Calculated properties

We ran DFT-r2SCAN on NiUSe3 (Pnma) and found that its electrons per atom (filled shells, Ni 3d) is 8.8, its band centre from the Fermi level (filled shells, Ni 3d) is -1.73 eV, its electrons per atom (filled shells, U 6d) is 2.4, its electrons per atom (filled shells, U 5f) is 2.9, its band centre from the Fermi level (filled shells, U 5f) is -0.97 eV and its electrons per atom (filled shells, Se 4p) is 4.4.
We ran r2SCAN+U on LuCrO4 (I4122) and found that its electrons per atom (filled shells, O 2p) is 4.8 and its band centre from the valence band top (filled shells, O 2p) is -4.13 eV.
We ran DFT-r2SCAN on EuZn13 (Fm-3c) and found that its electrons per atom (filled shells, Eu 5d) is 2.6, its band centre from the Fermi level (filled shells, Eu 5d) is -2.86 eV, its electrons per atom (filled shells, Eu 4f) is 6.9, its band centre from the Fermi level (filled shells, Eu 4f) is -0.40 eV, its electrons per atom (filled shells, Zn 3d) is 10 and its band centre from the Fermi level (filled shells, Zn 3d) is -8.07 eV.
We ran r2SCAN+U on K3PuO4(OH)2·2H2O (P21/c) and found that its electrons per atom (filled shells, K 3p) is 6.0, its band centre from the valence band top (filled shells, K 3p) is -11.64 eV, its electrons per atom (filled shells, Pu 6d) is 1.7, its band centre from the valence band top (filled shells, Pu 6d) is -2.96 eV, its electrons per atom (filled shells, Pu 5f) is 4.8 and its band centre from the valence band top (filled shells, Pu 5f) is -1.51 eV.
We ran r2SCAN+U on AgCu3Co4O12 (Im-3) and found that its electrons per atom (filled shells, Ag 4d) is 9.6, its band centre from the Fermi level (filled shells, Ag 4d) is -2.19 eV, its electrons per atom (filled shells, Cu 3d) is 9.1, its band centre from the Fermi level (filled shells, Cu 3d) is -4.37 eV, its electrons per atom (filled shells, Co 3d) is 7.1 and its band centre from the Fermi level (filled shells, Co 3d) is -3.08 eV.
We ran r2SCAN+rVV10 on Tl2Sc2TeS6 (C2/m) and found that its electrons per atom (filled shells, Te 5p) is 2.9, its electrons per atom (filled shells, S 3p) is 4.7 and its band centre from the valence band top (filled shells, S 3p) is -2.48 eV.
We ran DFT-r2SCAN on NbFeOsAl (F-43m) and found that its electrons per atom (filled shells, Nb 4d) is 4.1, its band centre from the valence band top (filled shells, Nb 4d) is -3.37 eV, its electrons per atom (filled shells, Fe 3d) is 7.0, its band centre from the valence band top (filled shells, Fe 3d) is -1.61 eV, its electrons per atom (filled shells, Os 5d) is 7.1 and its band centre from the valence band top (filled shells, Os 5d) is -3.06 eV.
When kaliochalcite (KCu2H3S2O10) is calculated with r2SCAN+U, the electrons per atom (filled shells, K 3p) is 6.0, the band centre from the valence band top (filled shells, K 3p) is -10.66 eV, the electrons per atom (filled shells, Cu 3d) is 9.2, the band centre from the valence band top (filled shells, Cu 3d) is -3.17 eV, the electrons per atom (filled shells, H 1s) is 0.3 and the band centre from the valence band top (filled shells, H 1s) is -7.27 eV.
When FrHBrCl (Pm) is calculated with r2SCAN+rVV10, the electrons per atom (filled shells, H 1s) is 0.5, the band centre from the valence band top (filled shells, H 1s) is -5.00 eV, the electrons per atom (filled shells, Br 4p) is 5.6, the band centre from the valence band top (filled shells, Br 4p) is -0.29 eV, the electrons per atom (filled shells, Cl 3p) is 5.5 and the band centre from the valence band top (filled shells, Cl 3p) is -2.10 eV.
We ran DFT-r2SCAN on BaRhZn4 (Pmma) and found that its electrons per atom (filled shells, Ba 5p) is 6.0, its band centre from the Fermi level (filled shells, Ba 5p) is -13.82 eV, its electrons per atom (filled shells, Rh 4d) is 9.0, its band centre from the Fermi level (filled shells, Rh 4d) is -2.40 eV, its electrons per atom (filled shells, Zn 3d) is 10 and its band centre from the Fermi level (filled shells, Zn 3d) is -7.35 eV.
We ran DFT-r2SCAN on Ta6NbRh (Amm2) and found that its electrons per atom (filled shells, Ta 5d) is 4.0, its band centre from the Fermi level (filled shells, Ta 5d) is -1.96 eV, its electrons per atom (filled shells, Nb 4d) is 4.3, its band centre from the Fermi level (filled shells, Nb 4d) is -1.99 eV, its electrons per atom (filled shells, Rh 4d) is 8.2 and its band centre from the Fermi level (filled shells, Rh 4d) is -3.25 eV.
When C4H10N8NiS2 (C2/c) is calculated with r2SCAN+rVV10, the electrons per atom (filled shells, Ni 3d) is 8.5, the band centre from the valence band top (filled shells, Ni 3d) is -1.21 eV, the electrons per atom (filled shells, C 2p) is 1.7, the band centre from the valence band top (filled shells, C 2p) is -6.90 eV, the electrons per atom (filled shells, N 2p) is 3.8 and the band centre from the valence band top (filled shells, N 2p) is -6.03 eV.
We ran r2SCAN+U+rVV10 on Ni(NO3)2·2H2O (P21/c) and found that its electrons per atom (filled shells, O 2p) is 4.6 and its band centre from the valence band top (filled shells, O 2p) is -3.80 eV.
When Zn7Al (I4/mmm) is calculated with DFT-r2SCAN, the electrons per atom (filled shells, Zn 3d) is 10, the band centre from the Fermi level (filled shells, Zn 3d) is -7.91 eV, the electrons per atom (filled shells, Al 3p) is 3.3 and the band centre from the Fermi level (filled shells, Al 3p) is -4.25 eV.
When ScRu6As4 (P-6m2) is calculated with DFT-r2SCAN, the electrons per atom (filled shells, As 4p) is 3.4 and the band centre from the Fermi level (filled shells, As 4p) is -4.92 eV.
When ScIBr3 (P-1) is calculated with r2SCAN+rVV10, the electrons per atom (filled shells, Sc 3d) is 1.6, the electrons per atom (filled shells, I 5p) is 5.0, the band centre from the valence band top (filled shells, I 5p) is -1.53 eV, the electrons per atom (filled shells, Br 4p) is 5.4 and the band centre from the valence band top (filled shells, Br 4p) is -2.42 eV.
When Cs2La4Cu4S9 (C2/m) is calculated with r2SCAN+rVV10, the electrons per atom (filled shells, Cs 5p) is 6.0, the band centre from the valence band top (filled shells, Cs 5p) is -8.41 eV, the electrons per atom (filled shells, La 5d) is 1.9, the electrons per atom (filled shells, La 4f) is 0.2, the band centre from the valence band top (filled shells, La 4f) is -1.89 eV and the electrons per atom (filled shells, Cu 3d) is 9.7.
When Na2YScO4 (P2/m) is calculated with DFT-r2SCAN, the electrons per atom (filled shells, Y 4d) is 1.3, the band centre from the valence band top (filled shells, Y 4d) is -1.94 eV, the electrons per atom (filled shells, Sc 3d) is 1.2, the band centre from the valence band top (filled shells, Sc 3d) is -1.80 eV, the electrons per atom (filled shells, O 2p) is 5.1 and the band centre from the valence band top (filled shells, O 2p) is -1.31 eV.
We ran DFT-r2SCAN on NbPd2Pt3 (P21/m) and found that its electrons per atom (filled shells, Nb 4d) is 4.0, its band centre from the Fermi level (filled shells, Nb 4d) is -3.57 eV, its electrons per atom (filled shells, Pd 4d) is 9.2, its band centre from the Fermi level (filled shells, Pd 4d) is -3.26 eV, its electrons per atom (filled shells, Pt 5d) is 8.9 and its band centre from the Fermi level (filled shells, Pt 5d) is -3.60 eV.
When BaIrBi2 (Cmcm) is calculated with r2SCAN+rVV10, the electrons per atom (filled shells, Bi 6p) is 3.6 and the band centre from the Fermi level (filled shells, Bi 6p) is -3.05 eV.
We ran r2SCAN+U on Na3In3CrO8 (R-3m) and found that its electrons per atom (filled shells, In 5s) is 0.6, its band centre from the valence band top (filled shells, In 5s) is -4.80 eV, its electrons per atom (filled shells, In 5p) is 0.7, its band centre from the valence band top (filled shells, In 5p) is -3.21 eV, its electrons per atom (filled shells, Cr 3d) is 3.9 and its band centre from the valence band top (filled shells, Cr 3d) is -2.58 eV.
When MnIO2 (R-3m) is calculated with r2SCAN+U, the electrons per atom (filled shells, Mn 3d) is 5.1, the band centre from the Fermi level (filled shells, Mn 3d) is -3.37 eV, the electrons per atom (filled shells, I 5p) is 4.0, the band centre from the Fermi level (filled shells, I 5p) is -3.89 eV, the electrons per atom (filled shells, O 2p) is 5.0 and the band centre from the Fermi level (filled shells, O 2p) is -3.99 eV.
We ran DFT-r2SCAN on Sc4NiIn12 (Im-3m) and found that its electrons per atom (filled shells, In 5p) is 2.1 and its band centre from the Fermi level (filled shells, In 5p) is -3.60 eV.
When C10H12CoN2O8P2 (P-1) is calculated with r2SCAN+rVV10, the electrons per atom (filled shells, C 2p) is 2.6, the band centre from the valence band top (filled shells, C 2p) is -5.52 eV, the electrons per atom (filled shells, P 3p) is 1.1, the band centre from the valence band top (filled shells, P 3p) is -7.03 eV, the electrons per atom (filled shells, O 2p) is 5.0 and the band centre from the valence band top (filled shells, O 2p) is -4.72 eV.
When Cs2NaBiBr6 (P21/c) is calculated with r2SCAN+rVV10, the electrons per atom (filled shells, Cs 5p) is 6.0, the band centre from the valence band top (filled shells, Cs 5p) is -6.62 eV, the electrons per atom (filled shells, Bi 6s) is 2.0, the band centre from the valence band top (filled shells, Bi 6s) is -9.12 eV, the electrons per atom (filled shells, Bi 6p) is 2.0 and the electrons per atom (filled shells, Br 4p) is 5.6.
When CaInSb (I4/mmm) is calculated with r2SCAN+rVV10, the electrons per atom (filled shells, In 5s) is 1.4, the band centre from the Fermi level (filled shells, In 5s) is -4.61 eV, the electrons per atom (filled shells, In 5p) is 1.9, the electrons per atom (filled shells, Sb 5s) is 1.7, the band centre from the Fermi level (filled shells, Sb 5s) is -8.90 eV and the electrons per atom (filled shells, Sb 5p) is 4.2.
When DyRhSn (P-62m) is calculated with DFT-r2SCAN, the electrons per atom (filled shells, Dy 5d) is 2.1, the band centre from the Fermi level (filled shells, Dy 5d) is -2.38 eV, the electrons per atom (filled shells, Rh 4d) is 8.4, the band centre from the Fermi level (filled shells, Rh 4d) is -2.29 eV, the electrons per atom (filled shells, Sn 5s) is 1.3 and the band centre from the Fermi level (filled shells, Sn 5s) is -7.78 eV.
When CuZnAuF6 (C2/c) is calculated with DFT-r2SCAN, the electrons per atom (filled shells, F 2p) is 5.7 and the band centre from the valence band top (filled shells, F 2p) is -4.18 eV.
We ran DFT-r2SCAN on HoPdSn (Pnma) and found that its electrons per atom (filled shells, Sn 5p) is 3.0 and its band centre from the Fermi level (filled shells, Sn 5p) is -2.69 eV.
When Ba2NpO2(PO4)2 (C2/m) is calculated with r2SCAN+U, the electrons per atom (filled shells, P 3p) is 1.1, the band centre from the valence band top (filled shells, P 3p) is -4.59 eV, the electrons per atom (filled shells, O 2p) is 4.9 and the band centre from the valence band top (filled shells, O 2p) is -2.43 eV.
When CdUO2(TeO3)2 (C2/m) is calculated with r2SCAN+rVV10, the electrons per atom (filled shells, Cd 4d) is 9.9, the band centre from the valence band top (filled shells, Cd 4d) is -6.56 eV, the electrons per atom (filled shells, U 6d) is 1.7, the band centre from the valence band top (filled shells, U 6d) is -3.67 eV, the electrons per atom (filled shells, U 5f) is 2.6 and the band centre from the valence band top (filled shells, U 5f) is -1.97 eV.
We ran r2SCAN+rVV10 on β-glycine (C2H5O2N) and found that its electrons per atom (filled shells, C 2p) is 2.3, its band centre from the valence band top (filled shells, C 2p) is -5.14 eV, its electrons per atom (filled shells, H 1s) is 0.5, its band centre from the valence band top (filled shells, H 1s) is -5.86 eV, its electrons per atom (filled shells, O 2p) is 4.7 and its band centre from the valence band top (filled shells, O 2p) is -2.38 eV.